Computed values

Q: What does BEEF-vdW give for orthorhombic MgPb3Se2Te2 (#65)?
A: The strong-absorption onset (α = 10 μm⁻¹) is 1.667 eV, the reflectance at 589 nm is 56.87 %, the refractive index n (λ = 589 nm) is 6.127, the extinction coefficient κ (λ = 589 nm) is 2.455, the refractive index n (λ = 193 nm) is 1.409 and the extinction coefficient κ (λ = 193 nm) is 1.535.

Q: What does r2SCAN give for tetragonal La2Ru2SnSi (#99)?
A: The ΔHf is -0.69 eV per atom.